First-principles data

Compound & System & Method & Average anion displacement during polarization switching, measured against the cations [Å] & Path-averaged Z* per anion [e] \\
\hline
cobalt-doped HfO$_{2}$ in the polar Pca2_1 phase, Co on 6.25% of cation sites with compensating V_O on 3.12% of O sites & stress-free, one quasi-random Hf30Co2O62 cell, uniform polarization reversal with oxygen crossing the cation planes, through Pbcm & r2SCAN+rVV10 & 0.700 & -2.00 \\